Computed values

Task: estimate the r²SCAN result for Bi on Nb's site in B-Nb2O5 in C2/c.
Answer: Bader charge of the Bi atom in charge state 0 2.71 e and Bader charge of the Bi atom in charge state -2 2.11 e

Q: What does r²SCAN give for Bi on Zn's site in zinc-blende ZnSe in F-43m?
A: The Bader charge of the Bi atom in charge state +1 is 1.11 e.

Task: estimate the r2SCAN+rVV10 result for Bi on Te's site in Mg3CdTe4 in P-43m (an ordered alloy).
Answer: Bader charge of the Bi atom in charge state +3 -0.07 e, Bader charge of the Bi atom in charge state +2 -0.53 e, Bader charge of the Bi atom in charge state +1 -0.81 e, Bader charge of the Bi atom in charge state 0 -1.16 e and Bader charge of the Bi atom in charge state -1 -1.63 e